Simulation summary

Nb (columbium) [Im-3m, No. 229], vacancy-trapped boron, B at a site neighboring 11 Nb by r²SCAN → closest B-Nb contact 2.50 angstrom, B–vacancy distance (vacancy on the nearest ideal Nb site) 0.38 angstrom